Computed values

## sapphire (Al2O3), hafnium-hydrogen pair (Hf_Al–H_i), net spin 0 μB at charge +2 and 1 μB at charge +1, in a metastable form at charge +1
r²SCAN results
remark: one charge is never the lowest (negative U); the pair isn't bound at some charges; such values missed their lab check
relaxation energy (charge +2, from the geometry of charge +1): 1.12 eV
Huang Rhys factor (charge +2, from the geometry of charge +1): 15
effective phonon energy (charge +2, along the +2/+1 configuration coordinate): 62 meV
effective phonon energy (charge +1, along the +2/+1 configuration coordinate): 61 meV
emission width at 0 K (hole capture at charge +1): 0.69 eV